Computed values

DFT-HSE06 predicts that Ge5 S1 Se5 Sn1 in Pm, #6 has a computed largest energy gap near the Fermi level of 0.422 eV and a computed E_gap (HOMO-LUMO) of 0.422 eV.
B3PW91 gives Bi substituting for As in chalcopyrite ZnSiAs2 in I-42d (1 in 16) a computed largest energy gap near the Fermi level of 1.951 eV and a computed E_gap (HOMO-LUMO) of 1.951 eV. Experiment gives undoped ZnSiAs2 (chalcopyrite, I-42d) a band gap of 1.7 eV (298 K).